According to PET-OMat-S (machine-learned potential), W2C [P-31m] (+2.4% biaxial strain in the (10-10) plane) has an E(ε) − E(0) of 22.73 meV atom⁻¹ and an average in-plane stress (tensile positive) of 11.29 GPa.
At the PET-OMat-S (machine-learned potential) level, RuRhCo2 [#65] (under biaxial strain of +1.6% in the (001) plane, other dimensions fixed) shows an E(ε) − E(0) of 8.527 meV atom⁻¹ and an average in-plane stress (tensile positive) of 6.624 GPa.
According to SevenNet-l3i5 (machine-learned potential), layered hexagonal AlN (ε_biax = +1.5% in the (10-10) plane) has an E(ε) − E(0) of 3.561 meV atom⁻¹ and an average in-plane stress (tensile positive) of 3.788 GPa.
According to Stillinger-Weber (force field), 15R-ZnS [R3m] (-1% uniaxial strain along [1-100]) has an E(ε) − E(0) of 0.401 meV atom⁻¹ and a uniaxial stress (tension positive) of -0.660 GPa.
According to PET-OMAD-S (machine-learned potential), K2TaNbO6 [#123] (+3.6% shear, axes [001] and [100]) has an E(ε) − E(0) of 4.668 meV atom⁻¹ and a σ_shear of 3.284 GPa.
According to MACE-MPA-0+D3(BJ) (machine-learned potential), WMoSe2Te2 [P-6m2] (-0.5% biaxial strain in the (0001) plane) has an E(ε) − E(0) of 0.531 meV atom⁻¹ and an average in-plane stress (tensile positive) of -0.755 GPa.
According to non-SCC DFTB (tight binding), SiO2 [P6222] (+2.4% biaxial strain in the (10-10) plane) has an E(ε) − E(0) of 10.04 meV atom⁻¹ and an average in-plane stress (tensile positive) of 5.136 GPa.
At the GGA-PBEsol level, ScAlO3 [#146] (ε_biax = -1.5% in the (0001) plane) shows an E(ε) − E(0) of 6.534 meV atom⁻¹ and an average in-plane stress (tensile positive) of -6.920 GPa.
According to MACE-MPA-0 (machine-learned potential), Al2NP [#160] (ε_biax = +3% in the (0001) plane) has an E(ε) − E(0) of 18.17 meV atom⁻¹ and an average in-plane stress (tensile positive) of 6.172 GPa.
At the PET-OMat-S (machine-learned potential) level, Ta2NbC3 [#71] (+3.6% shear, axes [100] and [010]) shows an E(ε) − E(0) of 6.176 meV atom⁻¹ and a σ_shear of 5.002 GPa.
According to PBE+D3(BJ), In2GaSe2S [#8] (ε_biax = +1.6% in the (100) plane) has an E(ε) − E(0) of 1.952 meV atom⁻¹ and an average in-plane stress (tensile positive) of 0.850 GPa.
According to LDA, Pb8S2Se3Te3 [Pmm2] (+2% uniaxial strain along [001]) has an E(ε) − E(0) of 2.565 meV atom⁻¹ and a uniaxial stress (tension positive) of 1.335 GPa.
At the GGA-PBE level, AgAlSSe [#160] (ε_biax = +3% in the (0001) plane) shows an E(ε) − E(0) of 12.10 meV atom⁻¹ and an average in-plane stress (tensile positive) of 2.789 GPa.
At the GFN1-xTB (tight binding) level, Pb2SiSe4 [#14] (ε_biax = -1.5% in the (001) plane) shows an E(ε) − E(0) of 1.405 meV atom⁻¹ and an average in-plane stress (tensile positive) of -0.628 GPa.
At the LDA level, Ti2ZrS3Se3 [#156] (+4.5% strain along the [1-100] axis, no transverse cell relaxation) shows an E(ε) − E(0) of 14.52 meV atom⁻¹ and a uniaxial stress (tension positive) of 5.123 GPa.
At the GGA-PBEsol level, Li2Zn3Te4 [P-43m] (+1.6% biaxial strain in the (111) plane, other dimensions held) shows an E(ε) − E(0) of 3.427 meV atom⁻¹ and an average in-plane stress (tensile positive) of 1.321 GPa.